Simulation summary

r2SCAN run on amorphous InGaZnO4 generated with a cooling rate of 270 K/ps, Zn atom (bonded to 4 O; 2.56 Å from the defect) at interstitial H (charge -1; as a hydroxyl; nearest metals Zn at 2.6 Å, Zn at 2.7 Å, Zn at 2.8 Å, In at 2.9 Å and In at 3.3 Å) (remark: not checked against measurements; a learned potential made the glass; metals trap two of the electrons, and in HSE06 such forms are almost never as stable as charge +1; includes a lasting rearrangement of the glass; without the cell's charged background, about 0.2 eV higher per unit of positive charge; with the core hole its sign may differ) finished: Zn 1s XPS binding energy shift (initial-state approximation) referenced to the mean of all Zn sites in the defect-free film = 0.04 eV, defect-induced initial-state shift in the Zn 1s binding energy of the same atom = 0.23 eV